Calculations on the reaction O(surface) + H2S(g) → S(surface) + H2O(g) on anatase TiO2(001), initially bare, in which S has replaced 5.5 O nm⁻² (lateral cell area of 1.28 nm²) with RPBE//r²SCAN+rVV10 (remark: not checked against measurements; the starting surface has a lower form) yield an average reaction energy from 3.1 per nm² to this coverage of 0.18 eV.
Calculations on magnesium cluster containing 3 atoms on alpha-cristobalite SiO2(101), single silanol density 4.9 per nm² (lowest-energy structure found, unreacted with the surface) with r²SCAN+rVV10 (remark: this method missed its lab check; may include a change of the surface itself) yield an island binding energy per atom with respect to well-separated adatoms (> 0 if bound) of 0.26 eV, an energy required to detach a single atom from the cluster onto the bare surface as an isolated adatom of 0.58 eV, a formation energy per atom relative to the bulk metal of 1.36 eV and a mean adsorption energy per atom relative to free atoms (positive = exothermic) of 0.45 eV.
With r²SCAN + T-matrix and Boltzmann transport, we obtain for As on O's site in rutile SnO2 (P42/mnm) (charge +3, As relaxed off the site, like an interstitial beside a vacancy, no free-carrier scattering, 1e20 defects/cm³) (remark: this method missed its lab check on dopants that give free carriers; the defect's scattering is probably a little low) a mean inverse phonon lifetime at 1.5 THz from defect-induced force-constant changes alone of 13 ns⁻¹, a mean inverse phonon lifetime at 2 THz from defect-induced force-constant changes alone of 140 ns⁻¹, a mean inverse phonon lifetime at 3 THz from defect-induced force-constant changes alone of 190 ns⁻¹, a mean inverse phonon lifetime at 4 THz from defect-induced force-constant changes alone of 160 ns⁻¹, a mean inverse phonon lifetime at 6 THz from defect-induced force-constant changes alone of 170 ns⁻¹ and a mean inverse phonon lifetime at 8 THz from defect-induced force-constant changes alone of 180 ns⁻¹.
With RPBE//r²SCAN+rVV10, we obtain for the reaction C2H5* → H* + C2H4(g) (β-hydride elimination; the group's β H atom goes to a surface P atom that is bonded to its site) at two bonded surface atoms (Ga-C2H5 and bare P) on otherwise clean GaP(110) surface (1.25 nm² slab cell) (remark: not checked against measurements) an energy change of reaction, final state = separated products of 0.66 eV, a reaction energy, final state = products on the surface before desorption of 0.70 eV and an energy cost of desorbing the gaseous product from the surface of -0.05 eV.
With r2SCAN, we obtain for an O atom (bonded to 4 In; 3.13 Å from the defect) at interstitial H (charge -1; as H on metal; nearest metals In at 1.8 Å, In at 1.9 Å, In at 2.1 Å, Zn at 3.1 Å and In at 3.4 Å) in In-Zn-O in the amorphous phase (In:Zn at. ratio 5:1) (remark: not checked against measurements; a learned potential made the glass; the structure isn't a minimum in HSE06; usually not the lowest form at this charge; without the cell's charged background, about 0.2 eV higher per unit of positive charge; with the core hole its sign may differ) an initial-state oxygen 1s core-electron binding energy minus its mean value in the film without defects of 0.16 eV and an initial-state O 1s core-level binding energy shift relative to the same atom in the defect-free structure of 0.05 eV.
With HSE06, we obtain for a substitutional Fe atom in C (Fd-3m, cubic) (charge -1, spin 1/2, about C3v symmetry, nucleus: C with 4 C at 1.52 to 1.55 Å, 3.97 Å from the atom with the most spin, mean of 3 alike) a principal ¹³C hyperfine coupling constant of smallest magnitude of 9.39 MHz, an intermediate-magnitude principal value of the ¹³C hyperfine tensor of 9.54 MHz, a ¹³C hyperfine tensor eigenvalue with the largest absolute value of 12.5 MHz and a part of the ¹³C hyperfine constant a_iso due to core-electron spin polarization of -0.64 MHz.
With r²SCAN on HSE06 geometries, we obtain for Cr on Hf's site in HfZrO4 (Pc) (polar orthorhombic phase, Hf and Zr in alternate (001) planes, charge -1, spin 3/2, about C1 symmetry, nucleus: O with 1 Cr at 2.10 Å, 2 Zr at 2.13 to 2.30 Å and 1 Hf at 2.24 Å, 2.1 Å from the atom with the most spin) (remark: in a test radical the isotropic part was over 25% off the all-electron value) a ¹⁷O A_iso of 0.84 MHz and a uniaxial hyperfine constant b of the oxygen-17 nucleus (A∥ = a + 2b) of 0.83 MHz.
With r²SCAN ΔSCF on r²SCAN+rVV10 geometries, we obtain for an O atom (bonded to 3 Ir of the surface) of the adsorbed product of the step RuO4 → RuO3* + O* on bare Ir(111) (coverage 0.98 per nm²) (remark: its lab check passed, but had no case like this; the product may have lower forms) a BE(O 1s) relative to the Fermi edge with single-line experimental calibration of 530.08 eV.
With rev-vdW-DF2, we obtain for the band of the scissor of NH2 bonded to Si (one mode per cell) at the reacting site after the step N-Hf(NH2)(NMe2)2* + NH3 → N-Hf(NH2)2(NMe2)* + HNMe2 (earlier: Hf(NMe2)4 binds at N-H and loses NMe2 as HNMe2, then NH3 replaces the grafted group's NMe2 with NH2, releasing HNMe2) on β-Si3N4(0001) functionalized with NH2 at 6.0/nm² and NH at 6.0/nm² (lateral cell size 1.5 nm²) (remark: such values missed their lab check in r2SCAN+rVV10; the product may have lower forms) a vibrational frequency in the harmonic approximation of 1497 cm^-1.
With HSE06, we obtain for Ti-for-Si substitution near the SiO2/Si3N4 interface (at a depth of 1.1 Å in amorphous SiO2 from interface 2, with 1 N and 3 O nearest neighbors) (remark: one site in one model) a total spin magnetization in charge state 0 of 0.00 μ_B, a nearest-neighbour distance of the Ti atom (Ti–O), q = 0 of 1.758 Å and a partial charge of the titanium atom from intrinsic atomic orbitals, charge state 0 of 1.54 e.
With r2SCAN, we obtain for Cr at the Σ3 (112)[1-10] symmetric tilt grain boundary in fcc Rh (substituting on the most open Rh site, one solute atom per 0.71 nm²) (remark: this method missed its lab check) a segregation energy relative to a substitutional site in bulk Rh (negative = favorable segregation) of 0.17 eV.
Calculations on an O atom (neighbours In at 2.06 Å (which has 5 O), In at 2.12 Å (6 O), In at 2.15 Å (6 O); 3.86 Å from the defect) at an O vacancy (charge +2; the missing O was bonded to 4 In; nearest metals In at 2.1 Å, In at 2.1 Å, In at 2.6 Å, In at 3.0 Å and In at 3.5 Å) in amorphous In2O3 (a-In2O3) with r²SCAN with half a core hole (remark: such values missed their lab check; a learned potential made the glass) yield a shift in the O K-edge absorption threshold with respect to the same atom without the defect of -0.17 eV and a shift in the center of gravity of the O K-edge absorption relative to the same atom without the defect of 0.31 eV.
Calculations on the band of the rock of CH3 bonded to Si (mixed with the antisymmetric Si-C stretch of CH3 bonded to Si; the lower in wavenumber of 2 such; 2 modes per cell) at the reacting site after the step Si-H* + SiMe3(NMe2) → Si-SiMe3* + HNMe2 on H-terminated Si(111) (one H per surface Si atom) (lateral cell size 1.2 nm²) with PBEsol (remark: the product may have lower forms) yield an intensity-weighted harmonic frequency ΣI_iω_i/ΣI_i of 725 cm^-1.
Calculations on interstitial O in amorphous In-Ga-Zn oxide (In:Ga:Zn = 3:2:1) (mean over sites, Fermi level at the conduction band minimum, against ½O2) with HSE06 (remark: a learned potential made the glass; not checked against measurements, and a related check on crystals missed) yield a formation energy in charge state -2 of -0.80 eV.
Calculations on the Zn-decorated Σ9 [1-10] (221) symmetrical tilt GB in CsCl-type NiAl (Zn on Ni sites) (solute coverage 4.06 atoms/nm²) with r²SCAN + Landauer transport (remark: this method missed its lab check on pure metals' clean boundaries; a lower structure may exist; may not be converged) yield an impurity-induced excess boundary resistance (resistance × area) of -0.1 fΩ m², an AR of 1.01 fΩ m², a mean reflection coefficient for electrons of 51.7 % and a ballistic Landauer conductance per unit area of 0.5113 ×10¹⁵ S/m².
With HSE06 on r²SCAN geometries, we obtain for a Zn atom (bonded to 4 O; 3.96 Å from the defect) at an O vacancy holding two H (charge 0; as two H on metals; the missing O was bonded to 2 Ga and 1 Zn; nearest metals Zn at 1.7 Å, Ga at 1.9 Å, Ga at 2.1 Å, Ga at 3.1 Å and Zn at 3.3 Å) in In-Ga-Zn oxide (amorphous, 1:2:1 metal atomic ratio) (remark: such values missed their lab check; a learned potential made the glass) a ⁶⁷Zn C_Q of 32.3 MHz.